| Crystal | Symmetry | Case | Method | Result |
|---|---|---|---|---|
| CaFeNiSi2 | I-4m2 | Mo substituting for Fe, 1 in 5 | PBEsol | density of states within about 0.4 eV of the Fermi energy 0.574 states/eV per atom |
| UIr<sub>3</sub>B<sub>2</sub> | P6/mmm | rhodium replacing iridium (RhIr), 1 of 18 replaced | r²SCAN | density of states within about 0.4 eV of the Fermi energy 0.613 states/eV per atom; near-E<sub>F</sub> spin polarization 53.73 %; total spin magnetic moment of the cell 12.88 Bohr magnetons; maximum local spin moment 2.312 Bohr magnetons |
| WTi<sub>2</sub>VC<sub>4</sub> | R-3m | - | HSE06 | density of states within about 0.4 eV of the Fermi energy 0.293 states/eV per atom |
| CaRu2Ga3 | Cmcm | - | r²SCAN | density of states within about 0.4 eV of the Fermi energy 0.533 states/eV per atom |
| LaPtCu<sub>4</sub> | F-43m | gallium replacing platinum (GaPt), 1 of 4 replaced | LDA | density of states within about 0.4 eV of the Fermi energy 0.446 states/eV per atom |
| Sc<sub>3</sub>P | Pnma | magnesium replacing scandium (MgSc) (3-fold site), 1 of 24 replaced | r2SCAN+D3(BJ)-ATM | density of states within about 0.4 eV of the Fermi energy 0.889 states/eV per atom |
| orthorhombic SrCuO<sub>2</sub> | - | indium replacing copper (InCu), 1 of 8 replaced | PBEsol | density of states within about 0.4 eV of the Fermi energy 0.223 states/eV per atom |
| Fe<sub>13</sub>Si<sub>3</sub> | Pm-3m | - | HISS | density of states within about 0.4 eV of the Fermi energy 0.256 states/eV per atom; near-E<sub>F</sub> spin polarization -13.71 %; maximum local spin moment 3.203 Bohr magnetons |
| CaYNi<sub>2</sub>As<sub>2</sub> | P6<sub>3</sub>/mmc | copper replacing nickel (CuNi), 1 of 12 replaced | HSE06 | density of states within about 0.4 eV of the Fermi energy 0.254 states/eV per atom |
| In2CuCl2Br2 | I4/mmm | - | LDA+U | density of states within about 0.4 eV of the Fermi energy 0.483 states/eV per atom |
| Y2PdCuAl4 | Amm2 | Ga substituting for Al (12-fold site), 1 in 16 | optPBE-vdW | density of states within about 0.4 eV of the Fermi energy 0.362 states/eV per atom |
| Ti4AuInC2 | P-6m2 | - | PBEsol | density of states within about 0.4 eV of the Fermi energy 0.591 states/eV per atom |